compound, space group, case, functional, remark, result, experiment
ZrPt2S2Se4, Cm, "sheet, 1 layer", HSE06+D3, -, cleavage energy Ecl 0.3 J/m², -
Ru3NiAl6, "Amm2, No. 38", -, hybrid DFT (HSE06), doubtful: it includes the strain energy of another functional's geometry, formation enthalpy -0.8 eV atom⁻¹, -
fergusonite yttrium niobate, -, "K at the Y position, site fraction 1/4", hybrid DFT (HSE06), -, calculated maximum gap around the Fermi energy 2.705 eV; calculated occupied-unoccupied gap 0.214 eV; total magnetization of the cell 2 μ_B; maximum local spin moment 0.468 μ_B, undoped YNbO4 (C2/c): optical gap 4.4 eV (luminescence excitation spectrum)
RbAg3Se2, "C2/m, No. 12", "neutral Ag on the Se site (site 1 of 2), periodic cell with 36 atoms", hybrid DFT (HSE06), -, calculated maximum gap around the Fermi energy 0.976 eV; calculated occupied-unoccupied gap 0.000 eV, -
BaAu2SnSeS3, P1, -, hybrid DFT (HSE06), -, formation enthalpy -0.8 eV atom⁻¹, -
LaZrTe3, "C2/m, No. 12", "W at the Zr position, site fraction 1/6", DFT (r2SCAN), -, a 15.84 angstrom; cell length b 4.148 angstrom; lattice parameter c 11.60 angstrom; average of the 6 shortest interatomic distances from the doping site 2.876 angstrom; change in cell volume per atom -1.342 %, -
Fe4PtNi, "P2/m, No. 10", -, mBEEF, -, net magnetic moment μ 2.1 μB per atom, -
α-strontium metasilicate, -, "H at the O position (site 4 of 5), site fraction 1/18", BEEF-vdW, doubtful: it includes the strain energy of another functional's geometry, substitution energy 7.0 eV, -